DFT results

| compound | space group | method | result |
|---|---|---|---|
| α-TeO2 | P4_12_12, tetragonal | DFT-r2SCAN | average on-site force constant of Te 393 N/m; average on-site force constant of O 188 N/m |
| Y3NaSiS7 | P6_3, hexagonal | DFT-r2SCAN | average on-site force constant of Na 88 N/m; average on-site force constant of Y 108 N/m; average on-site force constant of Si 305 N/m; average on-site force constant of S 132 N/m |
| Cr4CuGeS8 | F-43m, cubic | DFT-r2SCAN | average on-site force constant of Cu 66 N/m; average on-site force constant of Cr 192 N/m; average on-site force constant of Ge 150 N/m; average on-site force constant of S 144 N/m |
| Sn2Al2Ba3 | Immm, orthorhombic | DFT-r2SCAN | average on-site force constant of Ba 47 N/m; average on-site force constant of Al 85 N/m; average on-site force constant of Sn 72 N/m |
| ordered Mg0.75Cd0.25O | Pmmm, orthorhombic | DFT-r2SCAN | average on-site force constant of Mg 151 N/m; average on-site force constant of Cd 212 N/m; average on-site force constant of O 166 N/m |
| Cd(CH4N2S)2(SCN)2 | P-1, triclinic | r²SCAN+rVV10 | average on-site force constant of Cd 90 N/m; average on-site force constant of C 773 N/m; average on-site force constant of N 782 N/m; average on-site force constant of H 261 N/m; average on-site force constant of S 215 N/m |
| ScGdO3 | R-3, rhombohedral | DFT-r2SCAN | average on-site force constant of Gd 235 N/m; average on-site force constant of Sc 241 N/m; average on-site force constant of O 163 N/m |
| CuAu2PS4 | P1 | DFT-r2SCAN | average on-site force constant of Cu 52 N/m; average on-site force constant of Au 103 N/m; average on-site force constant of P 295 N/m; average on-site force constant of S 160 N/m |
| CaBiB2O6 | R-3, rhombohedral | DFT-r2SCAN | average on-site force constant of Ca 121 N/m; average on-site force constant of Bi 240 N/m; average on-site force constant of B 572 N/m; average on-site force constant of O 281 N/m |
| SnMgCa | P4/nmm, tetragonal | DFT-r2SCAN | average on-site force constant of Ca 48 N/m; average on-site force constant of Mg 68 N/m; average on-site force constant of Sn 80 N/m |
| rock-salt DyAs | - | DFT-r2SCAN | average on-site force constant of Dy 120 N/m; average on-site force constant of As 123 N/m |
| HfSrTe3 | C2/m, monoclinic | r²SCAN+rVV10 | average on-site force constant of Sr 72 N/m; average on-site force constant of Hf 116 N/m; average on-site force constant of Te 89 N/m |